DFT results

Y3Fe7B2 (P63/mmc) | r²SCAN | magnetic moment 1.10 μB per atom
AgPb(SeO3)2 (C2/c) | r²SCAN | mean Bader basin volume (Ag) 18.2 Å³ | mean Bader basin volume (Pb) 21.4 Å³ | mean Bader basin volume (Se) 16.2 Å³ | mean Bader basin volume (O) 15.3 Å³
cesium americium sulfide (Cs2AmS3) (C2/m, No. 12) | r2SCAN+rVV10 | nearest neighbours (Am–S) 2.75 Å | nearest neighbours (Cs–S) 3.26 Å
NH4NaMnP2O7·3H2O (Cc) | r2SCAN+U | mean Bader charge (Na) 0.90 e | mean Bader charge (Mn) 1.62 e | mean Bader charge (P) 3.86 e | mean Bader charge (O) -1.48 e | mean Bader charge (N) -1.20 e | mean Bader charge (H) 0.58 e